{"compound": "Ba3CaFeRuO9", "space_group": "P3m1, #156", "method": "r2SCAN", "remark": "doubtful: two programs disagree under PBEsol", "energy of mixing from Ba3CaRu2O9 and Ba3CaFe2O9 in the P-3m1 structure [meV/atom]": -34.65}